Simulation summary

At the DFT-r2SCAN level, CuY$_3$O$_6$ in P-1 shows a gap slope with pressure of 17.3 meV/GPa, a calculated gap slope with log volume of -2.54 eV and a hydrostatic bulk modulus of 147 GPa.
At the r²SCAN+U level, FeLaBa$_2$O$_6$ in Fm-3m shows a gap slope with pressure of 44.8 meV/GPa, a calculated gap slope with log volume of -5.87 eV, a calculated least direct gap slope with log volume of -5.87 eV, a log moment slope with log volume of 0.67 and a hydrostatic bulk modulus of 131 GPa.
At the r²SCAN+rVV10 level, Bi$_5$SrO$_9$ in P1 shows a gap slope with pressure of -60.4 meV/GPa, a calculated gap slope with log volume of 3.17 eV, a calculated least direct gap slope with log volume of 2.73 eV, a log moment slope with log volume of 0.02 and a hydrostatic bulk modulus of 52.5 GPa.
At the DFT-r2SCAN level, WLu$_2$O$_6$ in P2/c shows a gap slope with pressure of 2.9 meV/GPa, a calculated gap slope with log volume of -0.51 eV, a calculated least direct gap slope with log volume of -0.48 eV and a hydrostatic bulk modulus of 178 GPa.